DFT results

- Ir in Fm-3m, cleavage along a (111) plane doped with La at Ir sites, 3.91 La per nm² or 1 per 4 primitive cells of the plane, neutral cell, cut between atomic planes 2.22 Å apart: RPBE on rescaled r2SCAN geometries (remark: the same calculation in r2SCAN missed its lab check; may be of another magnetic state) E_seg per La atom (bulk → relaxed cleavage surface, negative values weaken cohesion) -3.77 eV, relative change in relaxed W_sep vs. the pure crystal -55.6 %